Computed values

1. ScV(PO4)2 (C2/m): r2SCAN+U m*_DOS (electrons) 31 m_e, conduction band effective density of states N_c at 300 K 4.4e+21 cm^-3, E(next same-spin CB) − E(lowest CB) 1.26 eV, hole mass 16 m_e, valence-band density-of-states effective mass 11 m_e, effective DOS N_v (T = 300 K) 9.6e+20 cm^-3
2. IrBa4 (Fdd2): r2SCAN Fermi-level density of states 0.56 per eV per atom
3. Cu8Mg3Ca (R3m): r2SCAN CIE 1976 lightness 88, CIELAB a* (+ red, − green) -2, CIELAB yellow-blue coordinate b* 12, C* 12
4. TiTe (Pnma): r2SCAN average spin moment per Ti atom including induced moments 1.29 μ_B
5. Au3In2Bi2 (C2/m): r2SCAN+rVV10 unsigned quadrupole coupling constant (QCC) of Bi 175 MHz, position of the highest-frequency peak in the bismuth NQR spectrum 29.2 MHz
6. RuBa2TlO6 (C2/m): r2SCAN m*_DOS (electrons) 0.33 m_e, conduction band effective density of states N_c at 300 K 4.9e+18 cm^-3, E(next same-spin CB) − E(lowest CB) 0.18 eV, hole mass 4.3 m_e, valence-band density-of-states effective mass 5.4 m_e, effective DOS N_v (T = 300 K) 3.1e+20 cm^-3
7. MgV2O4 (I41/a): r2SCAN+U unsigned quadrupole coupling constant (QCC) of V 9.16 MHz, position of the highest-frequency peak in the vanadium NQR spectrum 1.96 MHz, main component V_zz of the EFG tensor at O 1.04 ×10²¹ V/m², O quadrupolar asymmetry parameter η_Q 0.91, unsigned quadrupole coupling constant (QCC) of O 0.643 MHz, position of the highest-frequency peak in the oxygen NQR spectrum 0.173 MHz
8. YBa3Se4 (Cmmm): r2SCAN+rVV10 volume 32.1 A^3/atom
9. Sn6CuY2 (Cmmm): r2SCAN main component V_zz of the EFG tensor at Y 0.88 ×10²¹ V/m², Y quadrupolar asymmetry parameter η_Q 0.53, main component V_zz of the EFG tensor at Cu 0.47 ×10²¹ V/m², Cu quadrupolar asymmetry parameter η_Q 0.75, unsigned quadrupole coupling constant (QCC) of Cu 2.49 MHz, position of the highest-frequency peak in the copper NQR spectrum 1.35 MHz
10. CrK3BrF6 (Pbam): r2SCAN+U opposite-spin valence band edge below the VBM 0.05 eV, energy separation between the spin-up and spin-down conduction band minima 1.49 eV
11. AlAgZr2 (Pmmm): r2SCAN enthalpy of formation -0.24 eV per atom
12. InRa2O3F (P4/nmm): r2SCAN in-plane (ab) hole effective mass 0.65 m_e
13. Zr9ScO20 (P1): r2SCAN Bader partial charge averaged over Sc sites 2.14 e, Bader partial charge averaged over Zr sites 2.70 e, Bader partial charge averaged over O sites -1.32 e
14. TbHSe (P-6m2): r2SCAN Bader partial charge averaged over Tb sites 1.83 e, Bader partial charge averaged over H sites -0.61 e, Bader partial charge averaged over Se sites -1.22 e
15. Hg2AsF6 (C2/m): r2SCAN+rVV10 main component V_zz of the EFG tensor at As 0.51 ×10²¹ V/m², As quadrupolar asymmetry parameter η_Q 0.80, unsigned quadrupole coupling constant (QCC) of As 3.86 MHz, position of the highest-frequency peak in the arsenic NQR spectrum 2.13 MHz
16. Ir8BaP4 (I4/m): r2SCAN Fermi-level density of states g(E_F) in the presence of SOC 0.34 per eV per atom